Within HSE, near-interfacial V_O defect with one S atom added, a-SiO2 on a-InGaZnO4, model #2 (0.5 Å into the amorphous InGaZnO4 from interface 1) (remark: one site in one model; shallow levels aren't counted; includes a wider rearrangement of the stack) is found to have a q(EF = E_VBM), a-InGaZnO4 of 3 e and a most stable charge state when EF lies at the CBM of a-InGaZnO4 of 0.00 e.